Computed values

| crystal | case | functional | remark | coating-induced work function change Δφ from the vacuum level shift under flat-band conditions [eV] |
|---|---|---|---|---|
| clean rutile GeO₂(110) slab | ordered monolayer of the alcohol C4H10O (R-OH → RO* + H*, R = butyl, H* on a surface anion), Γ = 2.8 molecules nm⁻², 1/cell | r2SCAN+rVV10 on rev-vdW-DF2 geometries | this kind of calculation missed its lab check; sensitive to the slab's thickness; such changes were mostly too negative | -1.69 |